Calculated properties

| formula | space group | case | theory | result | experiment |
|---|---|---|---|---|---|
| SnS2 | P42/nmc | - | hybrid DFT (HSE06) | calculated least direct gap 2.05 eV | SnS2 (CdI2 type, P-3m1): smallest direct gap 2.88 eV (single crystal, forbidden direct transitions, optical absorption) |
| orthorhombic Cr₄AlB₄ | Immm | no spin | DFT (r2SCAN) | density 5.83 g/cm³; cohesive energy 5.12 eV/atom; states at Fermi level 0.327 per eV per atom | - |
| hexagonal BeV₃N₄ | P6₃mc | - | DFT (r2SCAN) | formation energy -1.2 eV/atom | - |
| Cs8MoAs14O4 | C2 | - | r2SCAN+rVV10 | formation energy -0.9 eV/atom | - |
| Mn4GeSe2 | P-3m1 | - | DFT (r2SCAN) | density 4.83 g/cm³; energy above competing phases 44 meV/atom; cohesive energy 3.69 eV/atom | - |
| tetragonal Si₃As₁₆ | I4̄2d | - | DFT (r2SCAN) | formation energy 0.0 eV/atom | - |
| Ti2NbO5 | P-1 | - | r2SCAN+U | density 5.09 g/cm³; energy above competing phases 36 meV/atom | - |
| CoMnFeCrN4 | P4/nmm | - | DFT (r2SCAN) | net magnetic moment 0.5 μB/atom | - |
| monoclinic LaV₃Sb₄ | Cm | double counting: fixed, bands: pbesol, kelvin: 600 | PBEsol+DMFT at 600 K with a fixed double counting | magnetic ions' share of the states at the poorer edge of the gap by DMFT, taken as 0 if there is no gap or a wide band sets it 0.00 % | - |
| monoclinic Ti₆Cr₆Ge₃SiSb₂ | P2₁/m | - | DFT (r2SCAN) | bulk modulus 111 GPa | - |
| Al4Ge3SiSe4 | P3m1 | - | r2SCAN+rVV10 | net magnetic moment 0.0 μB/atom | - |
| Sr3CaAl2Ru2O12 | P42/nnm | - | DFT (r2SCAN) | largest atomic moment 1.48 μB; magnetisation 0.00 T; lead of parallel spins over the best other order -77 meV per magnetic atom | - |
| monoclinic Ta₃AgSi | C2 | - | DFT (r2SCAN) | formation energy -0.3 eV/atom | - |
| monoclinic zinc gallium telluride | Pc | - | r2SCAN+rVV10 | volume 30 Å³/atom | - |
| hexagonal ZrAuTl | P6₃/mmc | - | DFT (r2SCAN) | volume 21 Å³/atom | - |
| trigonal MoC₂ | P321 | - | DFT (r2SCAN) | formation energy 0.1 eV/atom | - |
| orthorhombic Ti₂RhCu₂Ge₂Si₂ | Pnma | no spin | DFT (r2SCAN) | volume 15 Å³/atom | - |
| orthorhombic MnFe₁₁B₆ | Fmm2 | - | DFT (r2SCAN) | net magnetic moment 1.6 μB/atom | - |
| tetragonal Ag₃GaSiO₅ | P4/n | - | DFT (r2SCAN) | net magnetic moment 0.0 μB/atom | - |
| hexagonal Ge₃MoN₃ | P6̄m2 | - | DFT (r2SCAN) | volume 14 Å³/atom | - |
| rhombohedral TiMnH | R3 | (0001) surface plane | DFT (r2SCAN) | surface energy 1.3 J/m2 | - |
| trigonal K₂NaMnH₆ | P3̄m1 | - | DFT (r2SCAN) | calculated band gap 0.8 eV | - |
| triclinic ZrMoO₅ | P1̄ | - | r2SCAN+rVV10 | density 5.19 g/cm³; energy above competing phases 41 meV/atom | - |
| Co3FeF12 | P-1 | - | r2SCAN+U | formation energy -2.2 eV/atom | - |